Simulation summary

hexagonal AcBr3 in P63/mmc, No. 194 by r2SCAN+D4 => net spin moment 0.0 μB per atom